Nb3Au2 in I4/mmm, (110) surface, 4.8 Å film by vdW-DF2 → DOS within ~0.2 eV of E_F 0.867 states/eV per atom
Mn3TaTi2(1 1 0) slab in P4/mmm, 8.4-Å-thick slab by N12 → DOS within ~0.2 eV of E_F 1.193 states/eV per atom, spin polarization around the Fermi energy -30.41 %, maximum spin magnetic moment on a single atom 2.293 μB
Pd8Te in I4/mmm, (100) surface, 8.3 Å film by HSE → DOS within ~0.2 eV of E_F 0.601 states/eV per atom
Nb2AuC in R3m, (11-20) surface, 4.7 Å film by BLYP → DOS within ~0.2 eV of E_F 0.726 states/eV per atom
Ta5W in Cmmm by r2SCAN+SOC → DOS within ~0.2 eV of E_F 1.094 states/eV per atom
Nb2HfB4 in Immm by DFT-LDA → DOS within ~0.2 eV of E_F 0.160 states/eV per atom
CuPtSrAs2(1 0 0) slab in P4/nmm, 4.3-Å-thick slab by r2SCAN+SOC (remark: doubtful) → DOS within ~0.2 eV of E_F 0.346 states/eV per atom
CuLaCa2 in P4mm by r²SCAN → DOS within ~0.2 eV of E_F 1.192 states/eV per atom, ⟨v_F⟩ 2.356 10⁵ m/s
InAuCa(1 0 0) slab in Pnma, 14.6-Å-thick slab by HSE12 → DOS within ~0.2 eV of E_F 0.370 states/eV per atom
ZnCuTe2(11-20) slab in P3m1, 6.2-Å-thick slab by PBEsol+D3(BJ) → DOS within ~0.2 eV of E_F 0.762 states/eV per atom
ScZr4N5 in I4/m by r2SCAN+SOC → DOS within ~0.2 eV of E_F 0.274 states/eV per atom
Hf5C4N in I4/m, (001) surface, 6.9 Å film by r2SCAN+SOC → DOS within ~0.2 eV of E_F 0.163 states/eV per atom
Ti2Rh6B in Fm-3m, (111) surface, 9.0 Å film by BLYP → DOS within ~0.2 eV of E_F 1.004 states/eV per atom
SnLaO in P4/nmm by DFT-LDA → DOS within ~0.2 eV of E_F 0.253 states/eV per atom
Y3PSb2 in I4/mmm, (110) surface, 11.9 Å film by DFT-LDA → DOS within ~0.2 eV of E_F 0.119 states/eV per atom
Ti2W3 in R-3m, (0001) surface, 9.1 Å film by GGA-PBEsol → DOS within ~0.2 eV of E_F 1.272 states/eV per atom
TaTiO4(0 0 1) slab in P2/c, 7.5-Å-thick slab by GGA-PBEsol → DOS within ~0.2 eV of E_F 0.461 states/eV per atom, spin polarization around the Fermi energy 70.21 %, maximum spin magnetic moment on a single atom 0.703 μB
ScYAsTe(11-20) slab in R3m, 8.0-Å-thick slab by GGA-PBEsol → DOS within ~0.2 eV of E_F 0.573 states/eV per atom
Pd4Nb in I4/m by r²SCAN → DOS within ~0.2 eV of E_F 0.708 states/eV per atom
BaZn2AsSb in P4/nmm, (100) surface, 4.8 Å film by DFT-LDA → DOS within ~0.2 eV of E_F 0.319 states/eV per atom
Ag2Ca3(1 0 1) slab in P4/mbm, 11.4-Å-thick slab by r²SCAN → DOS within ~0.2 eV of E_F 0.667 states/eV per atom
ZnIrLa(0 1 0) slab in Pnma, 8.3-Å-thick slab by r²SCAN → DOS within ~0.2 eV of E_F 0.403 states/eV per atom
Co2RhHf3 in P4/mmm by N12 → DOS within ~0.2 eV of E_F 1.072 states/eV per atom, spin polarization around the Fermi energy -14.07 %, maximum spin magnetic moment on a single atom 0.717 μB
AlNiLaMg, (110)-oriented film, thickness: approx. 8 Å, indexing: ordered cell, substitution: Tl for outermost Al by WC → DOS within ~0.2 eV of E_F 0.773 states/eV per atom